According to BEEF-vdW, Ca2Ti2SO5 [Fmm2] (remark: doubtful: it includes the strain energy of another functional's geometry) has an energy of mixing from CaTiO3 and CaTiS3 in the I4/mcm structure of -22.71 meV/atom.